DFT results

[r2SCAN] InGa5N6 [P3m1], +0.5% biaxial strain in the (0001) plane: lattice parameter a = 3.254 Å, length of lattice vector c = 15.87 Å, calculated density = 6.247 g/cm³, average nearest-neighbor distance = 1.959 Å, shortest bond length from N to its first coordination sphere = 1.925 Å, longest center-to-vertex distance in the N coordination polyhedron = 2.180 Å
[PBEsol] FeNi [Pm-3m] (remark: without LO-TO splitting): top zone-centre optical mode = 216 cm^-1